Within r²SCAN, the (0 0 1) surface plane of Sc2S3 (Fddd) (t_film = 21.8 Å) is found to have a surface energy γ of 0.59 J/m².